DFT results

We ran AFQMC on Li6PO5Br (No. 216) and found that its cohesive energy is 4.566 eV atom⁻¹.
When GaLi2BO4 (No. 82) is calculated with AFQMC, the cohesive energy is 5.314 eV atom⁻¹.
When B6SbP5 (P31m) is calculated with AFQMC, the cohesive energy is 5.027 eV atom⁻¹.
We ran AFQMC on CaSiF6 (No. 225) and found that its cohesive energy is 5.228 eV atom⁻¹.
We ran AFQMC on CaBaTe2 (No. 123) and found that its cohesive energy is 4.029 eV atom⁻¹.
We ran AFQMC on BTe (No. 166) and found that its cohesive energy is 4.096 eV atom⁻¹.
When TlBaSCl (No. 160) is calculated with AFQMC, the cohesive energy is 3.947 eV atom⁻¹.
When InHCl (No. 139) is calculated with AFQMC, the cohesive energy is 2.750 eV atom⁻¹.
When CsHSe (No. 11) is calculated with AFQMC, the cohesive energy is 2.773 eV atom⁻¹.
Experimentally, CaF2 (Fm-3m) has a cohesive energy of 1548 kJ/mol, or 5.348 eV per atom. We ran AFQMC on CaF2 (No. 225) and found that its cohesive energy is 5.455 eV atom⁻¹.
When SiSeH2 (No. 8) is calculated with AFQMC, the cohesive energy is 2.983 eV atom⁻¹.
When PbGeS2 (No. 38) is calculated with AFQMC, the cohesive energy is 3.690 eV atom⁻¹.